Zr<sub>4</sub>Hf<sub>2</sub>CN<sub>5</sub> (C2/m) | WC (remark: doubtful: it includes the strain energy of another functional's geometry) | mixing energy relative to Hf<sub>6</sub>CN<sub>5</sub> and Zr<sub>6</sub>CN<sub>5</sub> in the C2/m structure -7.093 meV per atom